Computed values

| formula | system | theory | remark | result |
|---|---|---|---|---|
| gaseous ZnMe(Me-amd) | name: (N,N'-dimethylacetamidinato)(methyl)zinc | r²SCAN-D4//ωB97X-D3(BJ) | not checked against measurements | vertical ionisation energy (VIE) 7.32 eV; adiabatic IP 7.14 eV |
| gaseous AlMe2(OH2) | name: aquadimethylaluminium | ωB97M-V//ωB97X-D3(BJ) | not checked against measurements | vertical ionisation energy (VIE) 5.91 eV; adiabatic IP 4.79 eV; vertical electron affinity 0.28 eV; AEA (anion consists of loosely bound fragments) 0.87 eV; negative-ion vertical detachment energy (ion made up of loosely held fragments) 1.62 eV |